| compound | system | theory | average nearest-neighbor outward relaxation at the defect site [angstrom] | largest displacement of a host atom [angstrom] |
|---|---|---|---|---|
| tsumoite (BiTe) | neutral tellurium vacancy (V_Te) (site 2 of 3), cell size N_atoms = 36 | PBE+D3(BJ) | -0.263 | 0.270 |